Task: estimate the HSE06 on r2SCAN geometries result for an In atom (with a share of the trapped electrons; neighbours O at 2.14, 2.14, 2.14 and 2.61 Å; nearest metal In at 2.86 Å; 1.62 Å from the defect) at an O vacancy with one H 2.6 Å away (charge -1; as H on metal; the missing O was bonded to 2 In and 2 Zn; the metals nearest to the vacant site are In at 1.6 Å, In at 2.0 Å, Zn at 2.2 Å, Zn at 2.3 Å and Ga at 3.4 Å) in reduced-density amorphous InGaZnO4 (ρ = 5.24 g cm⁻³) (remark: such values missed their lab check, which had only other elements; a learned potential made the glass; metals trap two of the electrons, and in HSE06 such forms are almost never as stable as charge +1).
Answer: quadrupole coupling C_Q of ¹¹⁵In -360 MHz and field-gradient asymmetry η 0.38

Task: estimate the DFT-PBEsol result for F randomly substituted for Ni in NiAl (space group Pm-3m, cubic) (Ni-site fraction 12%, overall site fraction 6.1/100) (remark: many defects may have changed form on relaxing).
Answer: density of states at the Fermi level 0.36 states/(eV atom)